Computed values

SCAN0 predicts that InGaPSb [Pmm2] (+1.5% uniaxial strain along [100]) has a calculated band gap of 1.44 eV.
HSEsol gives Nb2Ni [Fmmm, orthorhombic] a volume of 14.9 Å³/atom.